DFT results

We ran HSE06 on Cu2In2Se3S (C2) and found that its calculated band gap is 0.9 eV. Measurements on CuInS0.5Se1.5 (alloy, I-42d) find a band gap of 1.0 eV (film, spray pyrolysis).

When SmOs2B2 (Fddd) is calculated with r²SCAN, the ε″ (interband, 0.5 eV) is 34, the ε″ (interband, 0.75 eV) is 23, the ε″ (interband, 1 eV) is 20, the ε″ (interband, 1.25 eV) is 18, the ε″ (interband, 1.5 eV) is 20 and the ε″ (interband, 2 eV) is 24.

When Ba2As2O5 (P21/c) is calculated with r2SCAN+SOC, the VB spin splitting is 0.00 meV, the linear spin-splitting coefficient for holes is 0.00 eV Å, the energy separation of the spin-split conduction bands is 0.00 meV and the linear spin-splitting coefficient of the conduction band is 0.00 eV Å.

We ran r²SCAN on Ba2CoN2 (C2/m) and found that its net magnetization is 0.0 μB/atom.

When SrCuCrSe3 (P21/m) is calculated with r²SCAN, the mean net atomic charge of Sr from Bader analysis is 1.50 e, the mean net atomic charge of Cu from Bader analysis is 0.29 e, the mean net atomic charge of Cr from Bader analysis is 1.28 e and the mean net atomic charge of Se from Bader analysis is -1.03 e.

When AgGaSnSe4 (I-4) is calculated with r2SCAN+rVV10 shifted to the HSE06 gap, the static refractive index n(0) is 2.74, the electronic dielectric constant is 7.48, the refractive index n (λ = 589 nm) is 3.19, the optical anisotropy Δn in the long-wavelength limit is 0.017, the birefringence at 589 nm is 0.046 and the E_onset (direct absorption, α = 1/μm) is 1.87 eV.

We ran r2SCAN+rVV10 on C20H22CuO4 (P-1) and found that its density of states effective mass for electrons is 12 m_0, its effective density of states in the conduction band at 300 K is 1.1e+21 cm⁻³, its energy of the next same-spin conduction band above the lowest conduction band is 0.38 eV, its separation between the spin-up and spin-down conduction band minima is 0.38 eV, its effective mass of holes is 12 m_0 and its density of states effective mass of holes is 7.0 m_0.

We ran r2SCAN+U on Rb2V4O9 (P42/m) and found that its me* (∥ ab) is 36 m_0.